DFT results

a mean-field microkinetic model on optB88-vdW//rev-vdW-DF2 (worse than guessing on published processes) predicts that the thermal ALD process for TaSi2 with TaI5 as the first precursor and SiH3N(CH3)2 as the second reactant on Si-terminated TaSi2(10-12) (doses: 10 Pa for 2 s then 100 Pa for 10 s, with 5 s purges) (remark: this model missed its lab check; growth from the precursor alone may be false; some by-products' volatility is assumed; saturation is unsure, as dense layers rebuild the surface; self-limited growth, with solid C favoured; the amount may depend on the film's assumed reach) has a net Si growth per cycle (300 °C) of 0.62 atoms/nm² and a net Ta growth per cycle (300 °C) of 0.31 atoms/nm².